We ran rev-vdW-DF2 on Cl atom transfer from adsorbed AlClI<sub>3</sub> to the Al-terminated θ-CuAl<sub>2</sub>(001) surface, leaving AlI<sub>3</sub>* (remark: this method puts whole depositions too far uphill; an adsorbate has partly split) and found that its Δ<sub>r</sub>E for separately adsorbed species is -0.19 eV.

We ran scalar-relativistic MP2 on an isolated pair of neutral Ti and Sb atoms (lowest electronic state found, classical scattering by the repulsive part of the potential, by centre-of-mass energy) (remark: not checked against measurements; less sure, as one determinant describes the pair poorly) and found that its cross section for momentum transfer at an energy of 100 eV is 4.66 Å², its cross section for momentum transfer at an energy of 300 eV is 2.82 Å², its cross section for momentum transfer at an energy of 1000 eV is 1.45 Å² and its cross section for momentum transfer at an energy of 3000 eV is 0.743 Å².

When a native hafnium interstitial in Hf<sub>2</sub>Si in I4/mcm, no. 140 (in an open site, not as a dumbbell, lowest such form found) is calculated with PBEsol + dilute-defect thermodynamics with r2SCAN vibrations (remark: not checked against measurements), the log10 c<sub>eq</sub> (per lattice site) at 400 °C, stoichiometric composition is -49.2, the log10 c<sub>eq</sub> (per lattice site) at 400 °C, Hf-rich by 0.2 at.% is -42.3 and the log10 c<sub>eq</sub> (per lattice site) at 400 °C, Si-rich by 0.2 at.% is -54.5.

When HfO<sub>2</sub> in P2<sub>1</sub>/c, no. 14 (baddeleyite structure, axes a < b < c, β = 100°, in compression along [001], other stresses relaxed) is calculated with r2SCAN, the compressive load per unit instantaneous area at 0.8% axial shortening is 1.62 GPa, the compressive load per unit instantaneous area at 2% axial shortening is 3.88 GPa, the compressive load per unit instantaneous area at 4% axial shortening is 7.62 GPa, the compressive load per unit instantaneous area at 6% axial shortening is 11.4 GPa, the compressive load per unit instantaneous area at 8% axial shortening is 14.8 GPa and the compressive load per unit instantaneous area at 10% axial shortening is 18.0 GPa.